Formula; Space group; Case; Functional; Volume per atom [Å³ per atom]
trigonal InAl2P2As; P3m1; -; LDA; 22.3
orthorhombic SnSiO4; Cmmm; under biaxial strain of -0.75% in the (001) plane; PBE; 10.1
Mg2TiO4; P-3m1; -; MACE-MPA-0 (machine-learned potential); 11.7
tetragonal Cs2PbGeI6; P4/mmm; -; PBE; 48.3